monoclinic ZrO2 [P21/c], Cl on O's site next to Sr on Zr's site, charge +3, on the O site with 3 Zr at 2.05 to 2.16 Å, atom: O with 1 Cl at 1.71 Å, 2 Zr at 2.17 to 2.39 Å and 1 Sr at 2.36 Å, 1.7 Å from the defect by r2SCAN ΔSCF (remark: such values missed their lab check) -> initial-state component of the oxygen 1s XPS chemical shift, referenced to the same crystallographic site in the defect-free host 2.71 eV
second transition state in the aqueous cleavage of the Si-O bond of Si(OH)3-OAs(OH)2 (a cluster model of arsenic-doped oxide) by HF2⁻ with NH4⁺, 3 further explicit waters, etchant at 1 mol/L, its parts already together, associative path; at this point: H transfer by B3LYP-D4/C-PCM -> Si-O bond distance (bond to the leaving group) 1.789 Å, imaginary-mode frequency ν_i (magnitude) 644 1/cm
cubic metallic rhodium (Rh) [No. 225], kink in the [011]-oriented step on the (100) surface, modeled as a stepped and kinked (29 5̄ 3) surface, not reconstructed, inter-kink distance = 10.7 Å, terrace width = 9.7 Å by DFT (PBEsol) -> decrease in kink formation energy upon structural relaxation 56 meV, additional missing neighbours per kink compared with the unkinked step (within 3.20 Å) 1
otherwise hydrogen-covered Al₀.₅Ga₀.₅N(0001) surface, reaction NH3(g) + CH3* → NH2* + CH4(g) (exchange with a surface group; the molecule's H atom bonds to the surface group's C atom, and the rest of the molecule stays on the surface) at a surface Ga atom, H on three top atoms in four, a neighbouring Ga bears H, 1.02 nm² cell by HSE06-D3(BJ)//r2SCAN+rVV10 (remark: not checked against measurements; one random arrangement of the alloy) -> initial-state adsorption energy ΔE_ads (negative if energetically favourable) -2.40 eV, E_rxn (non-interacting reactants to non-interacting products) -1.01 eV, reaction energy ΔE_r before product desorption, referenced to the separated reactants -1.40 eV, desorption energy of the gas-phase product 0.39 eV